DFT results

1. SnHfSr2O6 (R-3), start: r²SCAN: G0W0@r2SCAN smallest direct energy gap from single-shot GW with r²SCAN orbitals and eigenvalues 6.67 eV, offset of the smallest direct gap above the band gap in G0W0 starting from r2SCAN 0.09 eV
2. LiTaO2 (R3m): r2SCAN meta-GGA electronic dielectric constant 7.30, frequency of the softest optical mode at the Brillouin-zone center 190 cm^-1, highest Γ-point phonon frequency including LO–TO splitting 719 cm^-1